Ta8Ge in R-3
functional: r2SCAN
formation energy from the elements: -0.03 eV per atom

La3Ti4O12 in Pmm2
functional: r2SCAN
formation energy from the elements: -3.56 eV per atom

TeO3 in P6322
functional: r²SCAN+rVV10
formation energy from the elements: -0.95 eV per atom
measured: TeO3 (R-3c): formation enthalpy -348 kJ/mol (298 K)

ThCr2Si2-type YIr2Si2
functional: r2SCAN
formation energy from the elements: -1.18 eV per atom

W6RuC7 in R3m
functional: r2SCAN
formation energy from the elements: 0.04 eV per atom

Ta4C2N in P63/mmc
functional: r²SCAN+rVV10
formation energy from the elements: -0.85 eV per atom

WC-type ReC
functional: r2SCAN
formation energy from the elements: 0.19 eV per atom

β-Zn2V2O7
functional: PBEsol
formation energy from the elements: -2.05 eV per atom

Cr4Mn3AlB16 in P3m1
functional: revTPSS
formation energy from the elements: -0.33 eV per atom

Hf4Mo2GaC5 in P63/mmc
functional: r2SCAN
formation energy from the elements: -0.77 eV per atom

Zr2Te in P-62m
functional: r2SCAN
formation energy from the elements: -0.63 eV per atom

Na3Zn2Al3S8 in P-4
functional: r2SCAN
formation energy from the elements: -1.26 eV per atom

Ta3N in P6322
functional: r2SCAN
formation energy from the elements: -0.73 eV per atom

AlV3O9 in C2/c
functional: r2SCAN
formation energy from the elements: -2.65 eV per atom

AcCoSi in P213
functional: r2SCAN
formation energy from the elements: -0.51 eV per atom

Cs3NaGe9 in P4
functional: r2SCAN
formation energy from the elements: -0.11 eV per atom